DFT results

SiMe2(NMe2)2 adsorbed on hydroxylated monoclinic ZrO2(-111), with 4.5 bridging OH per nm² (not dissociated, surface concentration 0.75E14 cm-2) was studied in r2SCAN+rVV10 (remark: not checked against measurements; a bond of the surface opens), where its electronic adsorption energy ΔE_ads, exothermic negative equals -1.37 eV.

Within rev-vdW-DF2, Hf(NEtMe)4 adsorbed on bare Cu(111) (not dissociated, surface concentration 0.67E14 cm-2) (remark: the same calculation in r2SCAN+rVV10 missed its lab check) is found to have an electronic adsorption energy ΔE_ads, exothermic negative of -1.39 eV.

Within RPBE-D3//r2SCAN+rVV10, iPrOH adsorbed on hydroxylated rutile SnO2(110), with 4.7 terminal OH and 4.7 bridging OH per nm² (not dissociated, surface concentration 0.78E14 cm-2) (remark: not checked against measurements; depends on the slab's thickness) is found to have an electronic adsorption energy ΔE_ads, exothermic negative of -0.67 eV.

CH3CH(CH3)NCHCH3 on Al-terminated θ-CuAl2(001) was studied in optB88-vdW//rev-vdW-DF2 (remark: the same calculation in rev-vdW-DF2 missed its lab check), where its adsorbate binding energy (negative = attractive) equals -2.25 eV and its formation energy relative to CH4(g), NH3(g) and H2(g) equals 2.22 eV.